{"compound": "RuRh", "space_group": "C2/m", "method": "PBEsol", "electronic DOS in a window of about ±0.2 eV centered on the Fermi energy [states/eV per atom]": 1.174, "average band velocity magnitude at E_F [10⁵ m/s]": 4.988}
{"compound": "hexagonal Se2Te2TiW", "space_group": "P-6m2", "method": "PBE+D3(BJ)", "heat of formation [eV atom⁻¹]": -0.50}
{"compound": "tetragonal magnesium metagermanate (MgGeO3)", "space_group": "P4mm", "method": "revPBE+D3(BJ)", "CBM effective mass [m0]": 0.25}
{"compound": "rhombohedral O6Pb2SnTi", "space_group": "R3m", "method": "GLLB-SC", "direction-averaged hole mass m_h (harmonic mean) [m0]": 0.980}